* 15R-ZnS: DFT-PBEsol energy per atom referenced to form 1 in space group P63mc -0.06 meV atom⁻¹
* 6H-SiC (space group P6<sub>3</sub>mc), started as P63mc (form 2): WC (remark: doubtful: it includes the strain energy of another functional's geometry) energy per atom referenced to form 1 in space group P63mc -0.28 meV atom⁻¹